Simulation summary

crystal	case	method	remark	Ca 2p binding energy shift with respect to the pristine bulk [eV]	initial-state term of ΔEB(Ca 2p) (defective minus perfect crystal) [eV]	final-state relaxation contribution to the Ca 2p BE shift from the perfect-lattice value [eV]
cubic CaF2	Y_Ca, charge +1, atom: Ca with 8 F at 2.33 to 2.42 Å, 3.9 Å from the defect	r²SCAN ΔSCF	such values missed their lab check, which had only other elements	0.52	0.52	0.00